First-principles data

When the TiW3 (110) surface (#123) (TiW termination above 2 W) is calculated with r2SCAN meta-GGA, the WF is 3.71 eV. We ran r2SCAN meta-GGA on the RhIn2 (110) surface (#123) (Rh termination above 2 In) and found that its WF is 4.37 eV. We ran r2SCAN meta-GGA on the CoNi8 (100) surface (#139) (3 Ni termination above CoNi2) and found that its WF is 4.43 eV. We ran r2SCAN+rVV10 on the Sr7Bi3O2 (001) surface (#139) (O termination above 2 Sr) and found that its WF is 3.36 eV.